Computed values

* activated complex in the gas-phase conversion of HfI4 and Si(OH)(OSiH3)3 into Hf(OSi(OSiH3)3)I3 and HI, singlet path; second reactant: a molecular model of a lone silanol; surface modeled: silica: ωB97X-D3(BJ) (remark: another of the model's groups binds in the highest saddle, which may lie too low) imaginary frequency magnitude 701 cm-1, r(Hf–O) for the extra bond linking the two reactants 2.32 Å, Hf-O MBO (additional reactant–reactant bond) 0.31, Hirshfeld fragment charge (first reactant) 0.08 e
* transition state of the gas-phase protolysis Ru(C2H5)Cp(CO)2 + HI → RuCpI(CO)2 + C2H6, reaction path with spin multiplicity 1: ωB97X-D3(BJ) imaginary frequency magnitude 1241 cm-1, r(Ru–H) for the extra bond linking the two reactants 1.95 Å, Ru-H MBO (additional reactant–reactant bond) 0.19, Hirshfeld fragment charge (first reactant) 0.37 e
* first-order saddle point for formation of Nb(CH3)3Cl and HCl from Nb(CH3)3Cl2 and atomic H via gas-phase abstraction, along the doublet reaction coordinate: ωB97X-D3(BJ) imaginary frequency magnitude 1584 cm-1, r(Nb–H) for the extra bond linking the two reactants 3.35 Å, Nb-H MBO (additional reactant–reactant bond) 0.15, Hirshfeld fragment charge (first reactant) -0.01 e, net spin population on the first reactant fragment 0.48
* the transition state of the gas-phase ligand exchange Ir(acac)(CO)2 + SiH3N(CH3)2 → Ir(N(CH3)2)(CO)2 + SiH3OC(CH3)(CHC(CH3)(O)), singlet path, step 2 of 2; acac: acetylacetonate: ωB97X-D3(BJ) imaginary frequency magnitude 56 cm-1, Hirshfeld fragment charge (first reactant) 0.11 e